Calculated properties

| compound | case | method | reaction enthalpy at 298 K [eV] |
|---|---|---|---|
| reaction Ni(dmap)2(g) + 2 Al(C2H5)3(g) → Ni(s) + 2 Al(C2H5)2(dmap)(g) + 2 C2H4(g) + H2(g) | dmap: 1-dimethylamino-2-propoxide | CCSD(T) with measured sublimation enthalpies | -2.33 |